First-principles data

We ran PET-OMat-S (machine-learned potential) on NiGaV6 (Pm-3) (m/n superlattice, m = 1, n = 1) and found that its volume is 13.2 Å3/atom.